{"formula": "tetragonal CrB(110) surface", "case": "5.1 Å slab", "xc": "revPBE", "remark": "doubtful", "surface energy [J/m²]": 2.95}
{"formula": "antifluorite Li2Se", "case": "Cl-for-Se substitution, 1-in-16 replacement", "xc": "r²SCAN", "lattice constant a [Å]": 5.971, "mean distance from the doped site to its 8 nearest neighbours [Å]": 2.727, "change in volume per atom [%]": 0.051}
{"formula": "CuRh2Se4", "sg": "I41/amd", "case": "Bi substituting for Se, 1 in 16", "xc": "r²SCAN", "density of states within about 0.4 eV of the Fermi level [states/eV per atom]": 0.361}
{"formula": "palladium nickel silicide PdNiSi2", "sg": "#31", "case": "neutral antisite Pd on the Ni sublattice, 32-atom simulation cell", "xc": "PBE", "density of states within about 0.4 eV of the Fermi level [states/eV per atom]": 0.282}
{"formula": "C40 TaSi2", "xc": "rSCAN", "density of states within about 0.4 eV of the Fermi level [states/eV per atom]": 0.282}
{"formula": "lithium rhodium silicide LiRh2Si2", "sg": "#127", "case": "neutral Rh vacancy, supercell size: 30 atoms, reference: pure elements", "xc": "LDA", "remark": "doubtful: it includes the strain energy of another functional's geometry", "defect formation energy [eV]": 2.61}
{"formula": "NiAl2", "sg": "P-3m1", "case": "(11-20) surface, 4.2 Å film", "xc": "PBEsol", "work function [eV]": 4.47}
{"formula": "Cs2LiIrC6N6", "sg": "Fm-3m", "case": "neutral Cs vacancy, 32-atom cell", "xc": "PBEsol", "remark": "doubtful", "net spin moment of the cell [μB]": 0.334, "largest spin moment on one atom [μB]": 0.056}
{"formula": "alpha-cristobalite SiO2", "sg": "P41212", "case": "neutral H interstitial, 24-atom cell", "xc": "B3LYP", "calculated widest gap near the Fermi level [eV]": 5.174, "calculated gap between filled and empty levels [eV]": 5.174, "net spin moment of the cell [μB]": 1, "largest spin moment on one atom [μB]": 0.386, "expt.": "undoped SiO2 (amorphous, fused silica): band gap 9.0 eV (298 K)"}
{"formula": "manganese molybdenum oxide MnMoO4", "sg": "#13", "case": "(001) surface plane, 9.5 Å slab", "xc": "LDA", "remark": "not the ground state", "net moment [μB per atom]": 0.52}
{"formula": "beryllium zinc selenide BeZnSe2", "sg": "#122", "case": "(110) surface plane, 9.7 Å slab", "xc": "PBEsol+D3(BJ)", "ionization potential [eV]": 5.87}
{"formula": "W2MoSi4Ge2(001) surface", "sg": "#5", "case": "6.7 Å slab", "xc": "PBEsol", "remark": "doubtful: it includes the strain energy of another functional's geometry", "surface energy [J/m²]": 1.93}